Calculations on the reaction IrCp(CO)2(g) + 23/4 O2(g) → Ir(s) + 5 CO2(g) + 2 CO(g) + H2(g) + 3/2 H2O(g) with RPBE//rev-vdW-DF2 (remark: this method missed its lab check, putting depositions too far uphill) yield an electronic energy change of the reaction, ΔE of -22.32 eV, a Δ_rG at 200 °C, p_i = 1 bar for every gas of -24.01 eV, a Δ_rG at 300 °C, p_i = 1 bar for every gas of -24.35 eV and a Δ_rG at 400 °C, p_i = 1 bar for every gas of -24.68 eV.